Simulation summary

Calculations on MnFeNi (I4mm, tetragonal) with DFT (PBE) (remark: not the ground state) yield a bulk modulus B$_{0}$ of 195 GPa. With PET-OMat-S (machine-learned potential), we obtain for Cd9Zn2HgS12 (Cm) a bulk modulus B$_{0}$ of 54 GPa. Calculations on In$_{6}$Al$_{4}$As$_{8}$SbP (P1, triclinic) with PET-MAD-S 1.6 (machine-learned potential) yield a bulk modulus B$_{0}$ of 59 GPa. With Stillinger-Weber (force field), we obtain for ordered Cd$_{0.5}$Hg$_{0.5}$Te (Cm, monoclinic) a bulk modulus B$_{0}$ of 42 GPa. Calculations on SnGeSi$_{4}$ (Imm2, orthorhombic) with DFT (PBEsol) yield a bulk modulus B$_{0}$ of 78 GPa. With DFT (PBEsol), we obtain for AlVC2 (P63mc) a bulk modulus B$_{0}$ of 165 GPa. With PET-OMat-S+D3(BJ) (machine-learned potential), we obtain for In$_{4}$AsSb$_{2}$P (Pm, monoclinic) a bulk modulus B$_{0}$ of 49 GPa. With MACE-MPA-0 (machine-learned potential), we obtain for HfSnGeSiO$_{8}$ (C2, monoclinic) a bulk modulus B$_{0}$ of 13 GPa. Calculations on CrFe$_{2}$ (Fmmm, orthorhombic) with MEAM (force field) (remark: not the ground state) yield a bulk modulus B$_{0}$ of 185 GPa. With MACE-MPA-0 (machine-learned potential), we obtain for Ga$_{2}$TaNbO$_{8}$ (I$\bar{4}$2d, tetragonal) a bulk modulus B$_{0}$ of 170 GPa. With SevenNet-l3i5 (machine-learned potential), we obtain for TaNbN2 (P-6m2) a bulk modulus B$_{0}$ of 335 GPa. With PET-OMat-S (machine-learned potential), we obtain for RuCuAl$_{4}$ (I422, tetragonal) (remark: doubtful: the cell is unstable against strain in DFT) a bulk modulus B$_{0}$ of 76 GPa.